formula & symmetry & case & theory & remark & result \\
\hline
Ga6As5Sb & R3 & - & HSE06@PBE & - & calculated max. energy gap near E$_F$ 0.843 eV; calculated energy gap between occupied and unoccupied states 0.843 eV \\
4Hc-TaSe$_2$ & P6$_3$mc, #186 & atomically thin sheet, N = 2 layers & PBE+D3(BJ) & - & cleavage energy 0.60 J/m2 \\
MoWSe$_2$Te$_2$ & P-6m2, #187 & neutral vacant tungsten site, simulation box of 24 atoms & GGA-PBE & doubtful & M$_{tot}$ per cell 0.456 Bohr magnetons; largest local spin magnetic moment μ$_{spin}$ 0.136 Bohr magnetons \\
arsenopyrite FeAsS & - & (001)-oriented surface, 5.3 Å thick & GGA-PBE & doubtful & electron work function 4.65 eV \\